Simulation summary

At the HSE06 on r2SCAN geometries level, the perfect screw dislocation in AlAs (space group F-43m) (Burgers vector 1/2⟨110⟩, line along ⟨110⟩, lowest core structure found, dipole array with cores 19 Å apart) (remark: this method missed its lab check) shows a topmost filled level over both cores, measured from the top of the bulk valence band, at a bulk gap of 2.09 eV of 0.61 eV and a lowest unoccupied state above the bulk valence band maximum, over both dislocation cores, for a bulk band gap of 2.09 eV of 1.95 eV.